Simulation summary

- TiRuCN in P63mc, in the RuCrCN lattice: r2SCAN meta-GGA mean distance to the nearest neighbour 1.977 Å, mean distance from the Ti site to its 6 nearest neighbours 2.069 Å
- Th5Sb3 in P63/mcm, on the lattice of Th5Bi3: r2SCAN meta-GGA mean distance to the nearest neighbour 3.233 Å, mean distance from the Sb site to its 11 nearest neighbours 3.481 Å
- TiWTe4, two-dimensional (2D) nanosheet: r2SCAN meta-GGA mean distance to the nearest neighbour 2.741 Å, height between the outermost atoms 4.039 Å, lattice constant a 3.471 Å, lattice constant b 6.609 Å, mean distance from the Ti site to its 8 nearest neighbours 2.866 Å
- AlSiGeNbO8 in I-4m2, in the ScSiGeNbO8 lattice: r2SCAN meta-GGA mean distance to the nearest neighbour 1.761 Å, mean distance from the Al site to its 8 nearest neighbours 2.162 Å